Calculated properties

r²SCAN+rVV10 run on C₁₄H₁₀Cl₂Cu₂N₄ [P2₁/c] finished: electron effective mass parallel to the layers = 2.0 m_e, DOS effective mass md* of the conduction band = 3.4 m_e, Nc at 300 K = 1.6e+20 cm⁻³, E_CB2 − E_CB1 = 0.00 eV, effective hole mass = 38 m_e, in-plane hole mass = 29 m_e
r²SCAN+rVV10 run on Tl3Bi2NpTe6 [C2/m] finished: ΔE_hull = 8 meV per atom, E_coh = 3.24 eV/atom, mass density = 8.00 g cm⁻³, formation energy with SOC = -0.474 eV/atom
r²SCAN+rVV10 run on BiSnSr [Cm] finished: colour parameter L* = 79, redness (a*) = -1, b* value = 0.00, metric chroma C*ab = 1
HSE06 run on HgTlBr₃ [P2₁/m] finished: calculated E_gap = 2.87 eV
r2SCAN run on Sn₁₃Ba₃ [Amm2] finished: DOS at EF with SOC = 0.47 per eV per atom
r2SCAN run on IrFeCuS₄ [Imma] finished: DOS(EF) = 0.19 per eV per atom
r²SCAN+rVV10 run on Fr₅HI₄ [I4] finished: unsigned quadrupole coupling constant (QCC) of I = 32.5 MHz, max. NQR freq. (I) = 8.91 MHz
HSE06 run on K2BaRhO4 [I-4m2] finished: calculated Eg^dir = 2.59 eV
r²SCAN+rVV10 run on C₄H₉CdCl₃N₂O [P2₁/c] finished: shortest Cd–Cl bond length = 2.58 Å
r2SCAN run on InZnZr₄ [C2/m] finished: E_f = -0.22 eV/atom
r²SCAN+rVV10 shifted to the HSE06 gap run on Rb3Cr2NpSe6 [C2/m] finished: refractive index na at 589 nm = 1.95, refractive index along the b axis at 589 nm = 2.00, refractive index at 589 nm normal to the ab plane = 2.52
r2SCAN run on InPd₄Sc [C2/m] finished: average imaginary part of the interband relative permittivity (800–2500 nm) = 34
r²SCAN+U run on MnBi₂F₈ [C2/m] finished: E_f = -2.67 eV/atom
r²SCAN+U run on NiLiRb₂F₆ [I4/mmm] finished: ΔE_hull = 21 meV per atom, mass density = 4.30 g cm⁻³
r²SCAN+U run on FeCuP₂O₇ [P1] finished: Cu 3d orbital occupancy per atom = 9.3, centroid of the occupied Cu 3d PDOS (E_VBM = 0) = -2.25 eV, Fe 3d orbital occupancy per atom = 6.0, centroid of the occupied Fe 3d PDOS (E_VBM = 0) = -4.40 eV, P 3p orbital occupancy per atom = 0.9, centroid of the occupied P 3p PDOS (E_VBM = 0) = -7.13 eV
r2SCAN run on ZnPt₇Sr₂P₃ [I4̄m2] finished: unscreened plasma energy of the conduction electrons = 2.57 eV, smallest principal Drude plasma energy ħω_p = 1.21 eV, ħω of the lowest plasmon = 14.78 eV, localized surface plasmon resonance quality factor −ε1/ε2 at 633 nm = 0.12, solar absorptance αs (opaque) = 42 %, light transmittance τv of a 10 nm layer = 28 %